Calculations on a surface N atom (bonded to 5 Ti, and to B of the adsorbate; 0.2 Å above the adsorbate-free surface's top heavy atom) beside intact adsorbed BCl3 on clean (100) surface of TiN (adsorbate coverage of 0.86 per nm²) with PBEsol ΔSCF on r2SCAN+rVV10 geometries (remark: its lab check passed, but had no case like this) yield a core-level N 1s binding energy (from the Fermi level, calibrated to one measured line) of 397.65 eV and a core-level N 1s binding-energy shift (relative to the substrate's own line) of 0.22 eV.
With PBEsol ΔSCF on r2SCAN+rVV10 geometries, we obtain for an N atom (in C12H29HfN3; bonded to 2 C and Hf; N-C 1.38 to 1.46 Å, N-Hf 2.10 Å) of the adsorbed product of the step O-Hf(NEt2)3* + H → O-Hf(NEt2)2(NEtCHMe)* + H2 (earlier: Hf(NEt2)4 binds at O-H and loses NEt2 as HNEt2) on (101) face of alpha-cristobalite SiO2 carrying 4.9 hydroxyls per square nanometre as single silanols (adsorbate coverage of 0.61 per nm²) (remark: its lab check passed, but had no case like this; the product may have lower forms) a core-level N 1s binding energy (from the vacuum level of the adsorbate-free surface, calibrated to one measured line) of 403.56 eV.
With HSE06 ΔSCF on r2SCAN+rVV10 geometries, we obtain for a surface N atom (bonded to 3 Si, and to C of the adsorbate; 1.4 Å below the adsorbate-free surface's top heavy atom) beside intact adsorbed butanal on amorphous Si3N4 surface with 4.3 NH2 and 4.3 NH groups per nm² (adsorbate coverage of 0.86 per nm²) (remark: its lab check passed, but had no case like this; one small patch, and a learned potential made the glass; the surface is metastable, as it has a lower form; at best metastable, as a reacted form is lower) a core-level N 1s binding energy (from the vacuum level of the adsorbate-free surface, calibrated to one measured line) of 402.77 eV and a core-level N 1s binding-energy shift (relative to the substrate's own line) of 1.69 eV.
Calculations on an N atom (bonded to H, C and N; donating an H bond to O) of intact adsorbed 1,2,4-triazole on amorphous Al2O3 with 7.2 OH groups/nm² (adsorbate coverage of 0.90 per nm²) with PBEsol ΔSCF on r2SCAN+rVV10 geometries (remark: one small patch, and a learned potential made the glass; the surface is metastable, as it has a lower form) yield a core-level N 1s binding energy (from the vacuum level of the adsorbate-free surface, calibrated to one measured line) of 406.96 eV.
Calculations on a surface N atom (bonded to 2 H and Al; accepting 3 H bonds from N, donating 2 H bonds to N; level with the surface's top heavy atom; one of 9 alike) of AlN(0001) with NH3 adsorbed on a quarter of the first-layer Al atoms and NH2 on all the others with PBEsol ΔSCF on r2SCAN+rVV10 geometries (remark: its lab check passed, but had no case like this; the slab has an unscreened polarization field) yield a core-level N 1s binding energy (from the vacuum level, calibrated to one measured line) of 401.56 eV.
Calculations on an N atom (in H3NSi3; bonded to 3 Si, and to Rh of the surface) of reacted trisilylamine (split into H3NSi3 (on Rh) and 6 × H (on Rh)) on clean Rh(111) (adsorbate coverage of 1.01 per nm²) with RPBE ΔSCF on r2SCAN+rVV10 geometries (remark: its lab check passed, but had no case like this; other products may be lower) yield a core-level N 1s binding energy (from the Fermi level, calibrated to one measured line) of 397.08 eV.
Calculations on an N atom (in C2H6N; bonded to 2 C, and to Hf of the surface) of reacted SiMe2(NMe2)2 (split into C4H12NSi (on Hf and O) and C2H6N (on Hf)) on clean monoclinic HfO2(-111) slab (adsorbate coverage of 0.76 per nm²) with r2SCAN ΔSCF on r2SCAN+rVV10 geometries (remark: its lab check passed, but had no case like this; other products may be lower) yield a core-level N 1s binding energy (from the vacuum level of the adsorbate-free surface, calibrated to one measured line) of 402.38 eV.
Calculations on a surface N atom (bonded to 2 H and Ga; accepting 2 H bonds from N, donating an H bond to N; level with the surface's top heavy atom; one of 6 alike) of GaN(10-10), with one NH2 on each top Ga and one H on each top N with HSE06 ΔSCF on r2SCAN+rVV10 geometries (remark: its lab check passed, but had no case like this) yield a core-level N 1s binding energy (from the vacuum level, calibrated to one measured line) of 402.01 eV and a core-level N 1s binding-energy shift (relative to the substrate's own line) of 0.83 eV.
Calculations on an N atom (bonded to 2 C and Zr, and to Mo of the surface; one of 3 alike) of intact adsorbed ZrCp(NMe2)3 on (110) surface of molybdenum with a 2×1 superstructure of oxygen in threefold hollows at half-monolayer coverage (adsorbate coverage of 0.89 per nm²) with RPBE ΔSCF on r2SCAN+rVV10 geometries (remark: its lab check passed, but had no case like this; at best metastable, as a reacted form is lower) yield a core-level N 1s binding energy (from the Fermi level, calibrated to one measured line) of 397.94 eV.
Calculations on an N atom (bonded to 2 Si at 1.62 to 1.63 Å with an angle of 130°; 0.0 Å from the defect's centre; 1.8 Å into the amorphous SiO2 from the interface) at an N dangling bond (backed by two Si) (charge -1; 1.8 Å into the amorphous SiO2 from the interface) in a stack of nitrided SiO2 layer on (001)-oriented Si with HSE06 ΔSCF (remark: atoms' shifts narrowly missed their lab check; one small model of the interface) yield a core-level N 1s binding energy (from the valence band maximum of Si, calibrated to one measured line) of 394.34 eV.
Calculations on an N atom (bonded to 2 Si and Ge; one of 2 alike) of gaseous bis(bis(trimethylsilyl)amido)germanium (Ge(hmds)2) (isolated-molecule calculation) with RPBE ΔSCF on r2SCAN+rVV10 geometries yield a core-level N 1s binding energy (from the vacuum level, calibrated to one measured line) of 402.10 eV and a core-level N 1s binding-energy shift (relative to N bonded to 3 H in gaseous NH3) of -3.42 eV.
With LAK ΔSCF on r2SCAN geometries, we obtain for an N atom (bonded to 6 Ta at 2.15 to 2.40 Å; 4.4 Å into the electrode from the electrode's outer plane) in a stack of amorphous HfO2 capacitor with TaN(001) electrodes (remark: atoms' shifts narrowly missed their lab check; one small model of the interface) a core-level N 1s binding energy (from the Fermi level, calibrated to one measured line) of 397.87 eV and a core-level N 1s binding-energy shift (relative to the mean line inside the electrode) of 0.03 eV.